Simulation summary

Task: estimate the DFT-r2SCAN result for Sn2O(CN2) (tin(II) oxide carbodiimide) [Pccn, No. 56].
Answer: strongest infrared line 2083 cm-1, strongest infrared line's intensity 4256 km/mol, total infrared intensity 10434 km/mol and highest polar longitudinal frequency 2170 cm-1

Q: What does DFT-r2SCAN give for Cu2MgS4Si [I-42m, No. 121]?
A: The strongest infrared line is 488 cm-1, the strongest infrared line's intensity is 883 km/mol, the total infrared intensity is 2601 km/mol and the highest polar longitudinal frequency is 543 cm-1.

Task: estimate the DFT-r2SCAN result for CsH4O5Sb [P-1, No. 2].
Answer: strongest infrared line 3374 cm-1, strongest infrared line's intensity 2715 km/mol, total infrared intensity 8688 km/mol and highest polar longitudinal frequency 3700 cm-1

Task: estimate the r²SCAN+rVV10 and r²SCAN result for F6H6O2Zr [C2/c, No. 15].
Answer: strongest infrared line 2756 cm-1, strongest infrared line's intensity 5854 km/mol, total infrared intensity 20791 km/mol and highest polar longitudinal frequency 3122 cm-1

Q: What does r²SCAN+U and HSE06 give for Ba2La2CoTe2O12 [R-3]?
A: The strongest infrared line is 369 cm-1, the strongest infrared line's intensity is 4017 km/mol, the total infrared intensity is 13321 km/mol and the highest polar longitudinal frequency is 725 cm-1.

Q: What does r²SCAN+rVV10 and HSE06 give for MnC6N2H4Br2 [P2_1, No. 4]?
A: The strongest infrared line is 2314 cm-1, the strongest infrared line's intensity is 174 km/mol, the total infrared intensity is 1532 km/mol and the highest polar longitudinal frequency is 3199 cm-1.

Task: estimate the r²SCAN+U and HSE06 result for CoMoO3(SeO3)·H2O [P-1, No. 2].
Answer: strongest infrared line 3433 cm-1, strongest infrared line's intensity 2918 km/mol, total infrared intensity 11538 km/mol and highest polar longitudinal frequency 3476 cm-1

Task: estimate the DFT-r2SCAN result for Lu6O12W [R-3, No. 148].
Answer: strongest infrared line 317 cm-1, strongest infrared line's intensity 6214 km/mol, total infrared intensity 18699 km/mol and highest polar longitudinal frequency 696 cm-1